With r2SCAN meta-GGA, we obtain for a dilute Au dopant in TiAl₃ (titanium trialuminide) (I4/mmm) (remark: it replaces Al; with a chemical potential of -0.34 eV for the replaced atom) a heat of solution from its element of -0.60 eV. Calculations on the (101̄1) face of GdOF (gadolinium oxyfluoride) (R3̄m) (outermost layer F, subsurface Gd, from the bulk band edges) with r2SCAN meta-GGA yield an electron affinity of 2.45 eV. Calculations on Se on P's site in GeP2 (Pbam) (site 4g at 0.16 0.3 0, in the growth that favours it most) with r2SCAN+rVV10 with HSE06 band edges (remark: further charges may be stable) yield a formation energy with Fermi level at valence band top (charge +1) of -0.18 eV and a formation energy with Fermi level at valence band top (charge -1) of 2.91 eV. Calculations on Rb₃TlO₂ (Pmmn) with r2SCAN+rVV10 yield a theoretical least direct gap of 1.20 eV and a theoretical band gap with spin-orbit coupling of 1.18 eV. With HSE06 hybrid DFT, we obtain for the (112̄0) face of NiGa₂SnO₆ (R3) (outermost layer O, subsurface O, O and NiGa₂Sn, from the bulk band edges) an ionization potential of 8.45 eV. Calculations on a randomly substituted solid solution of Mn₀.₂₅Pb₀.₇₅S (Fm3̄m) with r2SCAN+rVV10 yield a volume of 24.1 Å³ per atom. With r2SCAN meta-GGA, we obtain for the (201̄) face of YMn₈Fe₄ (Cm) (outermost layer YFe₂, subsurface 2 Mn, Mn and Mn and, on the other side, outermost layer 2 Mn, subsurface Mn) a mean surface energy of 1.81 J/m² and a mean tensile surface stress averaged over directions of 1.0 N/m. Calculations on an Al-on-Cd antisite in AgCd₂AlS₄ (I4̄2m) (at the chemical potential limit most favorable to the defect) with r2SCAN with HSE06 band edges yield a formation energy with Fermi level in mid gap of 0.10 eV. Calculations on vacancy-assisted diffusion of substitutional N on Si sites in 4H-silicon carbide (doubly negative, unpaired electrons: 1) with RPA+ on HSE06's orbitals (remark: The program warned of gap_may_close and lost_moment; this method missed its lab check) yield a migration barrier (within the (0 0 1) plane) of 6.19 eV. With r2SCAN meta-GGA, we obtain for spinel Ni₃O₄ a theoretical whole band gap of the insulating spin of 2.38 eV. Calculations on a S vacancy in SrLaAgSe₂S (Cmcm) with HSE06 hybrid DFT (remark: further charges may be stable) yield a transition level above valence band (+2/+1) of 0.89 eV, a transition level below conduction band (+2/+1) of 1.42 eV, a transition level above valence band (+1/0) of 0.95 eV and a transition level below conduction band (+1/0) of 1.36 eV. With r2SCAN with HSE06 band edges, we obtain for an Er substitutional on Mg in MgTi₂O₂(PO₄)₂ (P2₁/c) (remark: further charges may be stable) a unpaired electrons outside 4f shells (charge +1) of 0.00 and a unpaired electrons outside 4f shells (charge 0) of 1. With HSE06 hybrid DFT, we obtain for the (110) face of AgPtGaO₄ (Imma) (outermost layer a half layer of Ag, subsurface 2 O, from the bulk band edges) an electron affinity of 3.84 eV. Calculations on the (0001) face of Zr₃C₂N (P3̄m1) (outermost layer a half layer of N, subsurface Zr) with r2SCAN meta-GGA yield a tensile surface stress averaged over directions of -2.3 N/m. With r2SCAN with HSE06 band edges, we obtain for In on Ag's site in Ag2InGaO4 (P-3m1) (remark: further charges may be stable) a zero phonon line (hole capture at charge +1) of 0.90 eV, a relaxation energy (hole capture at charge +1) of 0.37 eV, a mean phonon energy (hole capture at charge +1) of 56 meV, a lower bound on the Huang Rhys factor (hole capture at charge +1) of 6.7, a classical barrier to nonradiative capture (hole capture at charge +1) of 0.19 eV and an emission peak if radiative (hole capture at charge +1) of 0.53 eV. Calculations on BaGa(BO₃)F₂ (P6₃/m) with r2SCAN with HSE06 band edges (remark: only lower bounds) yield a p type limit above valence band of 1.97 eV and a n type limit below conduction band of 1.43 eV. Calculations on a neutral Ge vacancy in Ba₂GaGeN (P2₁/m) (Ge-rich growth conditions) with r2SCAN+rVV10 yield a defect formation energy of 1.98 eV. With r2SCAN with HSE06 band edges, we obtain for a Nb substitutional on Ti in brookite (titania) (remark: further charges may be stable) a unpaired electrons (charge +1) of 0.00 and a unpaired electrons (charge 0) of 1. With r2SCAN with HSE06 band edges, we obtain for a Na vacancy in Na₂PtH₆ (Fm3̄m) (assuming phase equilibrium with the bulk decomposition products) (remark: further charges may be stable) a formation energy with Fermi level in mid gap of 2.71 eV. Calculations on a randomly substituted solid solution of ZrGeSi (Cmcm) with r2SCAN meta-GGA yield an energy of formation of -0.63 eV per atom. Calculations on interstitial Cl in WO₂Cl₂ (tungsten dioxydichloride) (Pmc2₁) (assuming phase equilibrium with the bulk decomposition products) with r2SCAN+rVV10 with HSE06 band edges (remark: further charges may be stable) yield a formation energy with Fermi level at valence band top (charge +1) of 0.02 eV, a formation energy with Fermi level at valence band top (charge 0) of 2.07 eV and a formation energy with Fermi level at valence band top (charge -1) of 4.96 eV. With r2SCAN with HSE06 band edges, we obtain for a Zr substitutional on Y in scheelite yttrium niobate (remark: further charges may be stable) a zero phonon line (hole capture at charge 0) of 4.37 eV, a relaxation energy (hole capture at charge 0) of 0.91 eV, a mean phonon energy (hole capture at charge 0) of 76 meV, a lower bound on the Huang Rhys factor (hole capture at charge 0) of 11.9, a classical barrier to nonradiative capture (hole capture at charge 0) of 3.29 eV and an emission peak if radiative (hole capture at charge 0) of 3.46 eV. With r2SCAN meta-GGA, we obtain for the Cu_Rh–Rh_Cu double antisite in tetragonal spinel CuRh₂O₄ (charge: 0) an energy to exchange two nearby atoms of 1.63 eV. Calculations on a randomly substituted solid solution of ScAg₀.₇₇₈Mn₀.₂₂₂Ge (P6̄2m) with r2SCAN meta-GGA yield a volume of 18.2 Å³ per atom.